Computed values

[our DFT code (PBE, 216 sites) and PyCCE] diamond NV⁻ (back-site Si, ¹³C abundance 0.5%, ²⁹Si abundance 10%) at strain ε = (+0.5, +0.5, 0)%: Fermi contact interaction for carbon-13 at C1 = 126 MHz, nuclear spin memories per defect = 0.269, T_2* = 3.83 µs, spin coherence time T_2 = 1.95 ms
[VASP (PBE) and PyCCE] NV⁻ in 3C-SiC at (−2, −2, 0)% strain, 2.4% ¹³C and 4.7% ²⁹Si: Fermi contact interaction for carbon-13 at C1 = 50.0 MHz, nuclear spin memories per defect = 0.679, T_2* = 1.67 µs, spin coherence time T_2 = 1.12 ms
[VASP (PBE) and PyCCE] ClV⁺ center in 3C-SiC with 2.7% ¹³C and 7% ²⁹Si under (+2, +2, +2)% strain: Fermi contact interaction for carbon-13 at C1 = 31.7 MHz, nuclear spin memories per defect = 0.974, T_2* = 1.05 µs, spin coherence time T_2 = 1.02 ms